Within r2SCAN, O at the Σ13(510)[001] symmetric tilt GB in bcc Mo (1.32 solute atoms per nm²) (remark: this method missed its lab check) is found to have a minimum segregation energy over all sites, relative to the most stable bulk Mo site (negative if bound) of -2.62 eV.